Calculated properties

CdZn4S5 (P3m1), electrons
functional: HSE06 with spin–orbit coupling
Seebeck coefficient α for a doping density of 1e+18/cm³ at 600 K: -393 μV K⁻¹
Seebeck coefficient α for a doping density of 1e+19/cm³ at 600 K: -200 μV K⁻¹
Seebeck coefficient α for a doping density of 1e+20/cm³ at 600 K: -46 μV K⁻¹

NaAlGe (P4/nmm)
functional: HSE06 with spin–orbit coupling
intrinsic a-axis conductivity per unit relaxation time (σa/τ) at T = 300 K: 56 ×10¹⁸ per Ω m s
intrinsic a-axis conductivity per unit relaxation time (σa/τ) at T = 600 K: 64 ×10¹⁸ per Ω m s
intrinsic a-axis conductivity per unit relaxation time (σa/τ) at T = 900 K: 73 ×10¹⁸ per Ω m s
intrinsic σ/τ along c at 300 K: 2.2 ×10¹⁸ per Ω m s
intrinsic σ/τ along c at 600 K: 1.8 ×10¹⁸ per Ω m s
intrinsic σ/τ along c at 900 K: 1.6 ×10¹⁸ per Ω m s

Li2CrVO4 (C2/m), at 600 K
functional: r²SCAN+U
κ_lat: 5.0 W m⁻¹ K⁻¹
κL (isotopically pure): 5.0 W m⁻¹ K⁻¹
lattice thermal conductivity including grain-boundary scattering (100 nm grains): 4.4 W m⁻¹ K⁻¹
thermal diffusivity α (lattice only): 1.1 mm²/s
volumetric specific heat at constant volume: 4.33 MJ/(m³ K)
heat-capacity-weighted anharmonic phonon linewidth as a percentage of frequency: 6.1

Ba2La2NiW2O12 (R-3m)
functional: HSE06
high-frequency relative permittivity: 4.45
RI: 2.11
birefringence: 0.087
normal-incidence reflectance below the band gap: 0.127
αe: 32.3 Å³ per formula unit